Task: estimate the rVV10 result for C10H8Br2Cl2N2Pd (P-1) (pressurized to 1 GPa).
Answer: lowest Γ-point phonon frequency excluding acoustic modes (imaginary reported as negative) 44.61 1/cm

Task: estimate the Stillinger-Weber (force field) result for Hg8SeTe7 (Fmm2).
Answer: lowest Γ-point phonon frequency excluding acoustic modes (imaginary reported as negative) 38.27 1/cm

Q: What does EAM (force field) give for PtNi2CuCo4 (P4mm)?
A: The lowest Γ-point phonon frequency excluding acoustic modes (imaginary reported as negative) is 62.38 1/cm.

Q: What does rVV10 give for C18H22As2O4 (P-1)?
A: The lowest Γ-point phonon frequency excluding acoustic modes (imaginary reported as negative) is 41.49 1/cm.